First-principles data

r²SCAN run on La2Y2Mg2AlGa [Pma2], (2,2) superlattice finished: mean bond length at the Ga site for 13-fold coordination = 3.395 Å